Simulation summary

Within r2SCAN, SrPdPtIn (R3m) is found to have a L* of 79, a CIELAB a* (+ red, − green) of -4, a colour coordinate b* of 9 and a CIELAB chroma C* of 10.

LaNiIrSnP (P4/nmm) was studied in r2SCAN, where its electron occupation of the 5d subshell per iridium atom equals 7.8, its barycentre of the filled part of the Ir 5d band referenced to the Fermi energy equals -3.61 eV, its electron occupation of the 5s subshell per tin atom equals 1.3, its barycentre of the filled part of the Sn 5s band referenced to the Fermi energy equals -8.14 eV, its electron occupation of the 5p subshell per tin atom equals 2.9 and its barycentre of the filled part of the Sn 5p band referenced to the Fermi energy equals -3.78 eV.

Within r2SCAN, rock-salt SnS (Fm-3m) is found to have a mean Bader atomic volume of tin of 22.3 Å3 and a mean Bader atomic volume of sulfur of 26.7 Å3.

Mg2Zr (I4/mmm) was studied in r2SCAN, where its calculated VBM–CBM gap equals 0.00 eV.